Computed values

At the PET-OMAD-S (machine-learned potential) level, V5C3P2 [R-3m] shows a lowest q = 0 optical phonon frequency ν_opt (minus sign if imaginary) of 136.3 cm⁻¹.
At the PET-OMAD-S (machine-learned potential) level, RbBaCl3 [P4/mbm] shows a lowest q = 0 optical phonon frequency ν_opt (minus sign if imaginary) of -42.15 cm⁻¹.
According to PET-OMat-S (machine-learned potential), WTe2F [R-3m] has a lowest q = 0 optical phonon frequency ν_opt (minus sign if imaginary) of -117.2 cm⁻¹.
According to PBEsol, GeBi2Te4 [I-4m2] has a lowest q = 0 optical phonon frequency ν_opt (minus sign if imaginary) of -73.74 cm⁻¹.